Computed values

Ca4Bi2O (I4/mmm), interstitial O
functional: DD-RSH-CAM
remark: further charges may be stable
trap level Et − Ev (2-/0): 0.63 eV
trap depth Ec − Et (2-/0): 0.92 eV

Cd3GeCl8 (R-3m, rhombohedral)
functional: r2SCAN+rVV10
V/N: 25 Å³ per atom